First-principles data

Zn3STe2 (I-4m2) / Stillinger-Weber (force field) / K_0 77 GPa
BaCaNb2O6 (Fm-3m) / r²SCAN / K_0 189 GPa